{"formula": "sapphire (Al₂O₃)", "case": "carbon–chlorine defect pair (C_{Al}–Cl_{O}), charge +1, spin 1/2, about C1 symmetry, nucleus: Al with 6 O at 1.81 to 2.04 Å, 3.03 Å from the atom with the most spin", "xc": "DD-PBE0 on HSE06 geometries", "quadrupole coupling eQVzz/h of ²⁷Al [MHz]": 3.83, "net spin on the atom (in its Voronoi cell) [electrons]": 0.007}
{"formula": "wurtzite AlN", "sg": "P6₃mc, #186", "case": "zirconium–zirconium defect pair (Zr_{Al}–Zr_{Al}), charge -1, spin 1/2, about Cs symmetry, nucleus: Al with 4 N at 1.88 to 1.90 Å, 5.4 Å from the atom with the most spin, mean of 2 alike", "xc": "r²SCAN on HSE06 geometries", "quadrupole coupling eQVzz/h of ²⁷Al [MHz]": 1.72, "net spin on the atom (in its Voronoi cell) [electrons]": 0.002}